{"compound": "GeSbF₅", "space_group": "P1, #1", "system": "Sn_Sb center (site 2 of 2), on 1 of 4 sublattice sites", "method": "rVV10", "cell spin magnetic moment [μ_B]": 1}